Calculated properties

Task: estimate the HISS result for mercury incorporated on the titanium sublattice in tetragonal strontium titanium oxide (space group I4/mcm, #140) (net spin 1 μB at charge -1 and 0 μB at charge -2) (remark: one charge is never the lowest (negative U); depends on the cell's size; may include a distortion of the host itself; such values missed their lab check).
Answer: emission width at 0 K (electron capture at charge -1) 0.53 eV

Task: estimate the HSE06 result for iron incorporated on the silicon sublattice in 4H-silicon carbide (on the hexagonal site of Si, net spin 5 μB at charge -1 and 4 μB at charge -2) (remark: such values missed their lab check).
Answer: emission width at 0 K (hole capture at charge -2) 0.38 eV